Simulation summary

Crystal & Space group & Method & Result \\
\hline
monoclinic Nb$_2$Te$_3$ (niobium telluride) & #11 & PET-OMAD-S (machine-learned potential) & modulus of rigidity (Hill average) 35.92 GPa; aggregate Young's modulus Y (VRH) 91.58 GPa; ν$_H$ 0.275; isotropic aggregate V$_P$ 3.818 km s⁻¹; transverse sound velocity v$_t$ of the polycrystalline aggregate 2.127 km s⁻¹; θ$_D$^el 245.2 K \\
SnMoPtSe6 & Cm & r²SCAN+rVV10 & average volume per atom 23.4 A^3/atom \\